Calculated properties

When heavily beryllium-doped germanium (Fd-3m, 3.12% of sites substituted, 1.4×10²¹ cm⁻³) (neutral dopants in a periodic supercell, undoped r2SCAN lattice parameters, without SOC, CBM taken at L) is calculated with HSE06 on r2SCAN geometries (remark: this method missed its lab check), the increase in the optical gap ΔE_g,opt is 1.307 eV, the optical effective mass of holes m*_opt is 0.354 m₀ and the plasma energy E_p without background dielectric screening is 3.26 eV. We ran r2SCAN molecular dynamics on one impact of a neutral 5 eV Cl atom on (100)-oriented Si slab with a 2×1 reconstruction and every dimer atom singly terminated by Cl (θ_i = 0°, b = 1.91 Å from Si at −1.2 Å and 0.14 Å from Si at −2.5 Å relative to the top, T_slab = 0 K, depth positive below the host's top atom and negative above) (remark: one trajectory, not a mean) and found that its distance of the incident particle from the nearest target atom 299.7 fs into the simulation is 2.15 Å. When the fourth intermediate in the aqueous oxidation of the Ge-Si bond of Ge(OH)F2-SiH3 (a cluster model of SiGe) by H2O2 (3 further explicit waters, etchant at 1 mol/L, multistep oxidation; at this point: with the bond broken and nothing in its place) is calculated with B3LYP-D4/C-PCM, the length of the Ge–Si bond to the leaving group is 5.512 Å. We ran RPBE on rescaled r2SCAN geometries on an isolated [001] nanowire with a diameter of 1.06 nm, made of Al₃Ti [I4/mmm] (D0₂₂ structure, 48 atoms per repeat, Al₃₆Ti₁₂, 300 K, current along the wire axis) (remark: not checked against measurements; partly reconstructed from the ideal cut; functionals differ widely on its moments) and found that its ballistic conductance for a Fermi level shift of -0.2 eV is 3.96 G₀, its ballistic conductance for a Fermi level shift of -0.1 eV is 3.92 G₀, its ballistic conductance for a Fermi level shift of +0.1 eV is 3.91 G₀ and its ballistic conductance for a Fermi level shift of +0.2 eV is 3.88 G₀. When a germanium dopant on a titanium site in anatase TiO₂ [I4₁/amd] (spin state with total moment 1 μB for defect charge +1 and 0 μB for defect charge 0) is calculated with DFT-HSE06 (remark: from an extrapolated curve; such values missed their lab check), the lattice relaxation energy in charge state +1, starting from the relaxed structure of charge state 0 is 1.07 eV and the mean number of phonons emitted (Huang–Rhys factor) on relaxing in charge state +1 from the charge 0 geometry is 24. When rock salt ZnO with S on 4.17% of the anion sites (Zn₄₈O₄₆S₂ periodic cell, no epitaxial constraint, relaxed lattice) is calculated with r2SCAN+rVV10 (remark: this method missed its lab check), the energy difference from the wurtzite phase, E − E_wurtzite is 194.5 meV per formula unit. We ran LC-ωPBE on a Si dangling bond (backed by three Si, a centre of the Pb family) near the interface of SiO₂ on Si(110) (0.9 Å into the Si from interface 1, total charge 0, reaction: Si• + H2S → Si-SH + H) (remark: one path at one site in one model; the bonds that change differ from those named; the released atom ends up bonded, not free; the products have a lower arrangement; not checked against measurements) and found that its energy change from the isolated neutral dangling bond and gaseous H₂S to the final state is 0.63 eV. We ran G0W0@ωB97X-D3(BJ)//ωB97X-D3(BJ) on gaseous ZrCl4(NHMe2) (name: tetrachloro(dimethylamine)zirconium) (remark: not checked against measurements) and found that its E_B of occupied level 1 (numbered from the HOMO, degenerate levels grouped) is 11.1 eV, its E_B of occupied level 2 (numbered from the HOMO, degenerate levels grouped) is 11.2 eV, its E_B of occupied level 3 (numbered from the HOMO, degenerate levels grouped) is 11.6 eV, its E_B of occupied level 4 (numbered from the HOMO, degenerate levels grouped) is 12.1 eV, its E_B of occupied level 5 (numbered from the HOMO, degenerate levels grouped) is 12.4 eV and its E_B of occupied level 6 (numbered from the HOMO, degenerate levels grouped) is 12.9 eV. We ran DFT-r2SCAN on a Ga atom (with a share of the trapped electrons; neighbours O at 1.90, 1.91 and 1.91 Å; nearest metal Ga at 2.47 Å; 1.51 Å from the defect) at an O vacancy with one H 2.8 Å away (charge -1; as H on metal; the missing O was bonded to 3 Ga; the metals nearest to the vacant site are Ga at 1.5 Å, Ga at 1.6 Å, Ga at 2.3 Å, Ga at 2.9 Å and Ga at 3.1 Å) in a-GaZnO (Ga:Zn = 5:1) (remark: not checked against measurements; a learned potential made the glass; metals trap two of the electrons; without the cell's charged background, about 0.2 eV higher per unit of positive charge; with the core hole its sign may differ) and found that its Ga 1s XPS binding energy shift (initial-state approximation) referenced to the mean of all Ga sites in the defect-free film is -0.35 eV and its defect-induced initial-state shift in the Ga 1s binding energy of the same atom is -0.19 eV. When phosphorus diffusing interstitially in Ni₃Si [Pm3̄m] (via a kick-out step in which P replaces a lattice Ni atom) is calculated with r2SCAN+rVV10 on rescaled r2SCAN geometries (remark: not checked against measurements; the small cell strains the interstitial, raising its energy; the small cell strains the saddle, raising its energy; one hop wasn't confirmed by a DFT saddle, so a barrier may be higher), the migration barrier for 3D diffusion without ZPE correction is 0.56 eV and the 3D diffusion barrier with r2SCAN zero-point correction is 0.54 eV. We ran DFT-HSE06 on interstitial H in a heterostructure of monoclinic HfO₂(010) between TiN(001) electrodes carrying 3.7 extra O per square nanometre (interface 1, 4.5 Å between the defect and the outermost electrode plane, in m-phase HfO₂, 9.4·10¹³ cm⁻²) (remark: one site in one model; only its sign was checked against measurements) and found that its electron barrier shift (positive for an increase in effective work function) is 0.02 eV. We ran r2SCAN+rVV10 on a freestanding (101)-oriented tetragonal HfO₂ (P42/nmc) thin film with a thickness of 8 cation layers (orientation given for a 3.6 × 3.6 × 5.2 Å bulk cell, top and bottom each with 4 × (O exchanged for 2 F) per 45 Å²) (remark: not checked against measurements; it may have no barrier to the lower form; only metastable) and found that its Δd_7,8/d_bulk (cation layers counted from the higher-vacuum-level face) is 13.9 %.